First-principles data

Q: What does r²SCAN give for an O atom (bonded to 2 Ga and 1 Zn; 2.86 Å from the defect) at an O vacancy holding two H (charge 0; as two H on metals; the missing O was bonded to 2 In and 1 Ga; nearest metals Ga at 1.8 Å, In at 2.3 Å, In at 2.4 Å, Ga at 3.2 Å and Ga at 3.4 Å) in amorphous InGaZnO$_{4}$ with a low mass density of 5.24 g cm⁻³ (remark: such values missed their lab check; a learned potential made the glass)?
A: The quadrupole coupling C_Q of ¹⁷O is 5.32 MHz and the field-gradient asymmetry η is 0.61.

Task: estimate the r2SCAN with semicore states result for an O atom (bonded to 1 In and 3 Zn at 1.97 to 2.14 Å) in amorphous In-Ga-Zn oxide (In:Ga:Zn = 3:1:2) (defect-free, quenched sample 7) (remark: such values missed their lab check; a learned potential made the glass; the sign means little, as η is near 1).
Answer: quadrupole coupling C_Q of ¹⁷O 2.11 MHz

Q: What does r²SCAN give for an O atom (bonded to 3 Zn; 3.00 Å from the defect) at an O vacancy holding one H (charge +1; as H on metal; the missing O was bonded to 1 In, 2 Ga and 1 Zn; nearest metals Zn at 1.9 Å, In at 2.0 Å, Ga at 2.4 Å, Ga at 2.9 Å and Ga at 3.2 Å) in amorphous InGaZnO_x (In/Ga/Zn molar ratio 1/2/1) (remark: such values missed their lab check; a learned potential made the glass; includes a lasting rearrangement of the glass)?
A: The quadrupole coupling C_Q of ¹⁷O is 3.29 MHz and the field-gradient asymmetry η is 0.34.

Q: What does r²SCAN give for an O atom (bonded to 3 In and 1 Ga; 2.93 Å from the defect) at an O vacancy holding one H (charge +1; as H on metal; the missing O was bonded to 2 In and 1 Ga; nearest metals Ga at 1.8 Å, In at 2.6 Å, In at 2.6 Å, Ga at 2.9 Å and In at 3.6 Å) in amorphous In-Ga mixed oxide with a molar In-to-Ga ratio of 3:1 (remark: such values missed their lab check; a learned potential made the glass)?
A: The quadrupole coupling C_Q of ¹⁷O is 4.85 MHz and the field-gradient asymmetry η is 0.47.

Q: What does HSE06 on r2SCAN geometries give for an O atom (bonded to 2 In, 1 Ga and 1 Zn; 3.26 Å from the defect) at an O vacancy holding two H (charge +2; as one H on metal and a hydroxyl; the missing O was bonded to 1 In, 1 Ga and 1 Zn; nearest metals Ga at 1.8 Å, Zn at 2.1 Å, In at 2.1 Å, Ga at 3.0 Å and Zn at 3.6 Å) in amorphous InGaZnO_x (In/Ga/Zn molar ratio 2/1/1) (remark: such values missed their lab check; a learned potential made the glass; includes a lasting rearrangement of the glass)?
A: The quadrupole coupling C_Q of ¹⁷O is 3.41 MHz.

Q: What does LAK on r2SCAN geometries give for an O atom (bonded to 3 In; to 4 In without the defect; 3.75 Å from the defect) at an O vacancy (charge +2; the missing O was bonded to 3 In and 1 Zn; nearest metals Zn at 2.5 Å, In at 2.6 Å, In at 2.7 Å, In at 2.7 Å and In at 3.0 Å) in amorphous In-Zn mixed oxide with a molar In-to-Zn ratio of 5:1 (remark: such values missed their lab check; a learned potential made the glass)?
A: The quadrupole coupling C_Q of ¹⁷O is 4.06 MHz.

Task: estimate the r²SCAN result for an O atom (bonded to 4 Zn at 1.94 to 2.06 Å) in amorphous InGaZnO_x (In/Ga/Zn molar ratio 1/1/2) (defect-free, melt-quenched sample 5) (remark: such values missed their lab check; a learned potential made the glass).
Answer: quadrupole coupling C_Q of ¹⁷O 2.87 MHz and field-gradient asymmetry η 0.41

Q: What does r²SCAN give for an O atom (bonded to 1 In, 1 Ga and 2 Zn; 3.39 Å from the defect) at an O vacancy holding one H (charge +1; as H on metal; the missing O was bonded to 2 In and 2 Zn; nearest metals Zn at 1.8 Å, Zn at 1.9 Å, In at 2.2 Å, In at 2.6 Å and Ga at 3.4 Å) in amorphous InGaZnO_x (In/Ga/Zn molar ratio 2/1/2) (remark: such values missed their lab check; a learned potential made the glass)?
A: The quadrupole coupling C_Q of ¹⁷O is 1.40 MHz and the field-gradient asymmetry η is 0.64.

Q: What does r²SCAN give for an O atom (bonded to 1 In and 2 Ga; 3.23 Å from the defect) at an O vacancy holding one H (charge -1; as H on metal; the missing O was bonded to 1 In and 2 Ga; nearest metals Ga at 1.9 Å, In at 2.0 Å, Ga at 2.4 Å, Ga at 3.4 Å and Ga at 3.6 Å) in amorphous In-Ga mixed oxide with a molar In-to-Ga ratio of 1:5 (remark: such values missed their lab check; a learned potential made the glass; metals trap two of the electrons, and in HSE06 such forms are almost never as stable as charge +1)?
A: The quadrupole coupling C_Q of ¹⁷O is 4.69 MHz and the field-gradient asymmetry η is 0.36.

Q: What does HSE06 on r2SCAN geometries give for an O atom (bonded to 2 Ga and 2 Zn at 1.84 to 2.09 Å) in amorphous InGaZnO_x (In/Ga/Zn molar ratio 3/2/1) (defect-free, melt-quenched sample 1) (remark: such values missed their lab check; a learned potential made the glass)?
A: The quadrupole coupling C_Q of ¹⁷O is -2.61 MHz.

Q: What does HSE06 on r2SCAN geometries give for an O atom (bonded to 2 Ga and 2 Zn; 3.03 Å from the defect) at an O vacancy (charge 0; the missing O was bonded to 2 Ga and 1 Zn; nearest metals Ga at 1.5 Å, Ga at 1.6 Å, Zn at 2.0 Å, Zn at 2.7 Å and Zn at 3.6 Å) in amorphous Ga-Zn mixed oxide with a molar Ga-to-Zn ratio of 1:2 (remark: such values missed their lab check; a learned potential made the glass; the sign means little, as η is near 1)?
A: The quadrupole coupling C_Q of ¹⁷O is 2.69 MHz.

Q: What does r²SCAN give for an O atom (bonded to 4 Zn; 3.15 Å from the defect) at an O vacancy holding one H (charge -1; as H on metal; the missing O was bonded to 1 Ga and 2 Zn; nearest metals Zn at 1.8 Å, Zn at 2.1 Å, Zn at 2.7 Å, Zn at 2.7 Å and Ga at 2.9 Å) in amorphous Ga-Zn mixed oxide with a molar Ga-to-Zn ratio of 1:5 (remark: such values missed their lab check; a learned potential made the glass; metals trap two of the electrons, and in HSE06 such forms are almost never as stable as charge +1; the sign means little, as η is near 1)?
A: The quadrupole coupling C_Q of ¹⁷O is -1.77 MHz and the field-gradient asymmetry η is 0.99.

Task: estimate the r²SCAN result for an O atom (bonded to 3 Zn at 1.87 to 1.94 Å) in amorphous InGaZnO_x (In/Ga/Zn molar ratio 1/1/4) (defect-free, melt-quenched sample 2) (remark: such values missed their lab check; a learned potential made the glass).
Answer: quadrupole coupling C_Q of ¹⁷O 4.28 MHz and field-gradient asymmetry η 0.16